Simulation summary

Hf$_2$ZrCN$_2$ [P3m1, No. 156], +3% uniaxial deformation along [11-20] by r2SCAN+SOC → N(E) within ~0.2 eV of E$_F$ 0.260 states/eV per atom, strain energy E$_s$ 13.85 meV per atom, σ (uniaxial, tension positive) 12.04 GPa
Cu$_2$Ga$_2$SeTe$_3$ [C2, No. 5], ε$_{biax}$ = -3.6% in the (001) plane by DFT-r2SCAN → lowest Γ-point phonon frequency excluding acoustic modes (imaginary reported as negative) 57.78 1/cm